compound & symmetry & system & functional & remark & result \\
\hline
NbMn₄Mg & F4̄3m, #216 & - & rSCAN & - & electronic density of states near the Fermi level (within about 0.2 eV) 0.609 states/eV per atom; spin polarization P close to the Fermi level -5.87 %; maximum site-projected spin moment 3.693 μB \\
BeCu₂SnTe₄ & I4̄2m, #121 & - & DFT-HSE06 & doubtful & theoretical VBM–CBM gap 0.49 eV \\
Zr₃Pt₃GeSi₂ & Imm2, #44 & - & GW (G₀W₀@r²SCAN) & - & theoretical VBM–CBM gap 1.75 eV \\
Hf₂MnVPt₄ & Cmmm, #65 & - & DFT (LDA) & - & net magnetization 0.62 Bohr magnetons per atom \\
HfNb₂Mo₃ & Amm2, #38 & - & PET-MAD-S 1.6 (machine-learned potential) & - & bulk modulus 153 GPa \\
La₂CSe & P6₃/mmc, #194 & - & r²SCAN+D3(BJ)-ATM+SOC & - & ΔEf -1.24 eV atom⁻¹ \\
ZnIn2ZrN4 & I-4 & on the lattice of ZnSc2ZrN4 & PBEsol0 & without LO-TO splitting & highest optical phonon frequency at Γ 732 cm^-1 \\
BaSrBiSbO₆ & R3, #146 & - & SCAN & - & ΔEf -2.26 eV atom⁻¹ \\